{"formula": "NaCl-type HfC", "case": "neutral interstitial B atom, 32 atoms per supercell", "xc": "DFT (PBE)", "density of states within about 0.4 eV of the Fermi energy [states/eV per atom]": 0.186}
{"formula": "Sr3Zn4Sb4", "sg": "Immm", "xc": "r2SCAN meta-GGA", "density of states within about 0.4 eV of the Fermi energy [states/eV per atom]": 0.327}
{"formula": "A15 Nb3Pb", "sg": "Pm-3n", "xc": "DFT (PBE)", "remark": "doubtful", "density of states within about 0.4 eV of the Fermi energy [states/eV per atom]": 1.050}
{"formula": "HfNb3N4", "sg": "Imm2", "case": "neutral Nb-on-Hf antisite, 32-atom cell", "xc": "DFT (PBEsol)", "density of states within about 0.4 eV of the Fermi energy [states/eV per atom]": 0.290}
{"formula": "Pt3CuAl4", "sg": "R3", "case": "Sn-for-Al substitution (next to 1 Cu and 6 Pt), x_Sn = 6.25%", "xc": "r2SCAN meta-GGA", "density of states within about 0.4 eV of the Fermi energy [states/eV per atom]": 0.234}
{"formula": "Sn2Si6C7Ge", "sg": "P3m1", "xc": "DFT (PBE)", "density of states within about 0.4 eV of the Fermi energy [states/eV per atom]": 0.109}
{"formula": "ZrMoIr2Si2", "sg": "Pmc2_1", "xc": "r2SCAN+rVV10", "density of states within about 0.4 eV of the Fermi energy [states/eV per atom]": 0.426}
{"formula": "LaIrSi3", "sg": "I4mm", "case": "neutral vacant Si site (4-fold site), 25 atoms per supercell", "xc": "DFT (PBEsol)", "density of states within about 0.4 eV of the Fermi energy [states/eV per atom]": 0.361}
{"formula": "Ti2NbMoN4", "sg": "P3m1", "xc": "rev-vdW-DF2", "density of states within about 0.4 eV of the Fermi energy [states/eV per atom]": 0.545}
{"formula": "ordered Ba2MgInSi1.5Ge0.5", "sg": "Fmm2", "xc": "r2SCAN meta-GGA", "density of states within about 0.4 eV of the Fermi energy [states/eV per atom]": 0.424}
{"formula": "Hf3NbN4", "sg": "Pm-3m", "xc": "DFT (PBE)", "density of states within about 0.4 eV of the Fermi energy [states/eV per atom]": 0.390}
{"formula": "Nb2Cr2CN", "sg": "P21/m", "case": "neutral Cr vacancy (next to 1 C), 24-atom cell", "xc": "DFT-LDA", "density of states within about 0.4 eV of the Fermi energy [states/eV per atom]": 0.499}
{"formula": "ZrTa2C3", "sg": "C2/m", "case": "W-for-Ta substitution (site 2 of 2), x_W = 25%", "xc": "LAK", "density of states within about 0.4 eV of the Fermi energy [states/eV per atom]": 0.286}
{"formula": "In2Ag5AuO4", "sg": "Pm", "xc": "PW91", "density of states within about 0.4 eV of the Fermi energy [states/eV per atom]": 0.155}
{"formula": "Hf4S2Se3Te3", "sg": "P3m1", "case": "Ta substituting for Hf (site 3 of 4), 1 in 12", "xc": "r2SCAN+D3(BJ)", "remark": "doubtful", "density of states within about 0.4 eV of the Fermi energy [states/eV per atom]": 0.191}
{"formula": "beta-MoB2", "sg": "R-3m", "xc": "DFT (PBEsol)", "density of states within about 0.4 eV of the Fermi energy [states/eV per atom]": 0.289}
{"formula": "Ag", "xc": "r2SCAN meta-GGA", "density of states within about 0.4 eV of the Fermi energy [states/eV per atom]": 0.273, "Voigt–Reuss–Hill shear modulus [GPa]": 30.79, "E_Hill [GPa]": 84.13, "C11 [GPa]": 127.0, "C12 [GPa]": 93.56, "C44 [GPa]": 46.28, "measured": "shear modulus 30.3 GPa (fcc), Young's modulus 79 GPa (fcc), C11 124 GPa (fcc, 298 K), C12 93.7 GPa (single crystal, 300 K, adiabatic), C44 46.1 GPa (fcc, 298 K)"}
{"formula": "Rh", "case": "neutral Rh self-interstitial, 27 atoms per supercell", "xc": "LAK", "density of states within about 0.4 eV of the Fermi energy [states/eV per atom]": 1.229}
{"formula": "D019 YAl3", "sg": "P6_3/mmc", "case": "neutral Al self-interstitial, 24 atoms per supercell", "xc": "r2SCAN meta-GGA", "density of states within about 0.4 eV of the Fermi energy [states/eV per atom]": 0.268}
{"formula": "TaMo3S8", "sg": "Pmm2", "case": "neutral interstitial O atom, 24 atoms per supercell", "xc": "r2SCAN+rVV10", "density of states within about 0.4 eV of the Fermi energy [states/eV per atom]": 0.206}
{"formula": "ordered TaMoS2.5Te1.5", "sg": "Cm", "case": "In-for-Mo substitution (12-fold site), x_In = 25%", "xc": "DFT-LDA", "remark": "doubtful: the average over energy may be far from the value at the Fermi level itself, and can even change the other way", "density of states within about 0.4 eV of the Fermi energy [states/eV per atom]": 0.338}
{"formula": "MgY2NiAg", "sg": "Cmmm", "xc": "r2SCAN meta-GGA", "density of states within about 0.4 eV of the Fermi energy [states/eV per atom]": 0.708}
{"formula": "CuPt-ordered InAs0.5Sb0.5", "sg": "R3m", "case": "Se-for-Sb substitution, sublattice concentration 1/7", "xc": "DFT (PBEsol)", "density of states within about 0.4 eV of the Fermi energy [states/eV per atom]": 0.146}
{"formula": "TiMoC2", "sg": "R-3m", "xc": "DFT-LDA", "density of states within about 0.4 eV of the Fermi energy [states/eV per atom]": 0.354}
{"formula": "A15 Nb3Ge", "case": "Ga-for-Ge substitution, sublattice concentration 1/8", "xc": "DFT (PBEsol)", "remark": "doubtful: the average over energy may be far from the value at the Fermi level itself, and can even change the other way", "density of states within about 0.4 eV of the Fermi energy [states/eV per atom]": 1.101}
{"formula": "W2Si3C5", "sg": "P3m1", "case": "N-for-C substitution (site 5 of 5), x_N = 20%", "xc": "DFT (PBEsol)", "density of states within about 0.4 eV of the Fermi energy [states/eV per atom]": 0.411}
{"formula": "TiC", "sg": "R-3m", "case": "neutral Ti vacancy, under +3% of biaxial strain in the (111) plane, 32-atom cell", "xc": "r2SCAN meta-GGA", "density of states within about 0.4 eV of the Fermi energy [states/eV per atom]": 0.227}
{"formula": "SrAl4", "sg": "I4/mmm", "case": "Y-for-Sr substitution, sublattice concentration 1/5", "xc": "WC", "density of states within about 0.4 eV of the Fermi energy [states/eV per atom]": 0.366}
{"formula": "Au3Ag3Sn2", "sg": "P-6m2", "case": "neutral vacant Au site, 24 atoms per supercell", "xc": "DFT (PBEsol)", "density of states within about 0.4 eV of the Fermi energy [states/eV per atom]": 0.296}
{"formula": "Si2GeSn", "sg": "P3m1", "xc": "DFT (PBE)", "density of states within about 0.4 eV of the Fermi energy [states/eV per atom]": 0.128}
{"formula": "HfSeTe", "sg": "Cm", "xc": "r2SCAN+rVV10", "density of states within about 0.4 eV of the Fermi energy [states/eV per atom]": 0.158}
{"formula": "Ta6S6AsSe5", "sg": "Cm", "case": "dopants on nearby sites", "xc": "PBE+D3(BJ)", "density of states within about 0.4 eV of the Fermi energy [states/eV per atom]": 0.622, "defect–defect interaction energy (negative if attractive) [eV]": -0.465}